crystal; space group; theory; result
tetragonal LaPt2Mg2; #123; PBEsol; formation energy -0.8 eV per atom
tetragonal Sc2CoPd; #123; optB88-vdW; formation energy -0.7 eV per atom
CdZn6Te7; R3m; MACE-MPA-0 (machine-learned potential); bulk modulus B 44 GPa
orthorhombic Ga5P4Sb; #44; r²SCAN+D4; formation energy -0.4 eV per atom
SiGe; Imm2; GFN1-xTB (tight binding); lowest optical phonon frequency at Γ (imaginary shown as negative) 81.94 cm⁻¹
tetragonal Al5P4Sb; #82; PBEsol; bulk modulus B 79 GPa
hexagonal LaCu2Ga3; #191; PBEsol; "in-plane ρλ product 13.68 10⁻¹⁶ Ω m²; product of resistivity and electron mean free path along the c direction 15.83 10⁻¹⁶ Ω m²; ν (Hill average) 0.267; longitudinal wave speed c_L in a polycrystal 4.716 km/s; transverse elastic wave velocity in the polycrystal 2.660 km/s; θ_D from the mean sound velocity 343.3 K"
Ag2GaAlSe4; I-4; MVS; conduction-band effective mass 0.19 m0